{"formula": "orthorhombic Al3B2As5", "sg": "Imm2", "xc": "DFT-PBEsol", "remark": "without LO-TO splitting", "highest zone-center phonon frequency [cm-1]": 602}
{"formula": "KLaHf2O6", "sg": "P4/mmm", "xc": "hybrid DFT (HSE06)", "theoretical smallest direct gap [eV]": 5.229}
{"formula": "orthorhombic Pb4SnS3Se2", "sg": "Imm2", "case": "-3% equibiaxial strain in (100)", "xc": "DFT (r2SCAN)", "longest distance from Se to its first shell of neighbours [Å]": 3.079, "strain normal to the (100) plane [%]": 2.340}
{"formula": "HfTaNbIr", "sg": "F-43m", "xc": "WC", "remark": "without LO-TO splitting", "highest zone-center phonon frequency [cm-1]": 209}
{"formula": "tetragonal BeGeAs2", "sg": "I-42d", "xc": "DFT (r2SCAN)", "shear modulus (Hill average) [GPa]": 58.05, "Young's modulus (Hill average) [GPa]": 139.3, "elastic constant C11 [GPa]": 134.3, "elastic constant C12 [GPa]": 49.54, "elastic constant C13 [GPa]": 47.61}
{"formula": "monoclinic NaCdClBr2", "sg": "P21/m", "xc": "DFT-PBEsol", "shear modulus (Hill average) [GPa]": 6.54, "Young's modulus (Hill average) [GPa]": 17.24, "Poisson's ratio (Hill average)": 0.318, "longitudinal speed of sound in a polycrystal [km/s]": 2.487, "transverse speed of sound in a polycrystal [km/s]": 1.286}
{"formula": "tetragonal NaBa2SbO", "sg": "P4/mmm", "xc": "hybrid DFT (HSE06)", "theoretical smallest direct gap [eV]": 0.393}
{"formula": "antifluorite Na2S", "sg": "Fm-3m", "measured": "C11 81.4 GPa (antifluorite), C12 33.4 GPa (antifluorite), C44 21.3 GPa (antifluorite)", "xc": "DFT-PBEsol", "shear modulus (Hill average) [GPa]": 18.35, "Young's modulus (Hill average) [GPa]": 45.63, "elastic constant C11 [GPa]": 55.40, "elastic constant C12 [GPa]": 16.68, "elastic constant C44 [GPa]": 17.71}